1. NH₂/NH-terminated β-Si₃N₄(101̄0) with 4.5 NH₂ nm⁻² and 4.5 NH nm⁻², Al atom (bonded to 3 Cl, and to 2 N of the surface) of intact adsorbed AlCl3, coverage 0.76 × 10¹⁴ cm⁻²: r²SCAN+rVV10 shortest bond length Al-Cl 2.14 Å, longest bond length Al-Cl 2.26 Å, shortest bond length Al-N (to the surface) 2.02 Å, longest bond length Al-N (to the surface) 2.03 Å, height above the adsorbate-free surface's top heavy atom 0.9 Å